Simulation summary

MACE-MPA-0 (machine-learned potential) predicts that Mn4Co8Al2SnSi (space group C2/m) has an atomic volume of 12.0 Å³/atom.

HSE06 gives the neutral tin vacancy (site 3 of 6) in ordered Sn0.6Ge0.2Si0.2 (space group Cm) (30-atom supercell, referenced to the pure elements) (remark: doubtful: it includes the strain energy of another functional's geometry) a formation energy of 2.84 eV.